DFT results

[optB88-vdW] indium(III) nitride (InN) (space group F4̄3m), (110) slab, 7.1 Å thick film: conduction band minimum below the vacuum level = 4.73 eV; vs experiment: InN (P63mc): electron affinity = 5.8 eV
[GGA-PBEsol] argutite (germanium oxide), (110) slab, 6.3 Å thick film: conduction band minimum below the vacuum level = 6.19 eV
[GGA-PBEsol] wurtzite tin monocarbide(101̄0) slab (space group P6₃mc), d_slab = 6.1 Å, hydrogen termination: conduction band minimum below the vacuum level = 2.33 eV
[GGA-PBE] LiNbO3-type lithium metatantalate(112̄0) slab, 7.8 Å thick film: conduction band minimum below the vacuum level = 3.86 eV
[PBE0] BiIr₂NbS₈, ultrathin sheet (remark: doubtful): conduction band minimum below the vacuum level = 5.09 eV
[GGA-PBE] chalcopyrite zinc tin diphosphide(110) slab (space group I4̄2d), 5.9 Å thick film: conduction band minimum below the vacuum level = 5.02 eV; vs experiment: ZnSnP2 (chalcopyrite, I-42d): electron affinity = 4.25 eV
[HSE06@PBE] Bi2O2Se (space group I4/mmm), (101) surface, 11.2 Å film: conduction band minimum below the vacuum level = 3.09 eV
[LDA] Ga₅P₂As₂Sb(112̄0) slab (space group R3m), 4.1 Å thick film: conduction band minimum below the vacuum level = 3.86 eV
[r²SCAN] In₅P₃Sb₂(100) slab (space group Imm2), 4.3 Å thick film: conduction band minimum below the vacuum level = 3.58 eV
[LDA] HSnPO₃ (space group Cc), ultrathin sheet, 2 ML: conduction band minimum below the vacuum level = 2.44 eV
[r²SCAN] molybdomenite (lead(II) selenite), ultrathin sheet, 2 ML: conduction band minimum below the vacuum level = 2.43 eV
[GGA-PBEsol] Pb₂SSe(112̄0) slab (space group P3m1), 10.1 Å thick film: conduction band minimum below the vacuum level = 3.04 eV
[r²SCAN] HfSSe (space group P3m1), ultrathin sheet, 2 ML (remark: doubtful): conduction band minimum below the vacuum level = 5.00 eV
[HSE06@PBE] Hf₂Zr₂P₄ICl₃, ultrathin sheet (remark: doubtful: the step to a band edge, which was taken from another method's bands, may not hold here): conduction band minimum below the vacuum level = 4.03 eV
[GGA-PBE] Ti₂Cl₃Br₃, ultrathin sheet (remark: doubtful): conduction band minimum below the vacuum level = 5.13 eV
[HSE06@PBE] SrCaGe(001) slab (space group Pnma), 18.4 Å thick film: conduction band minimum below the vacuum level = 2.24 eV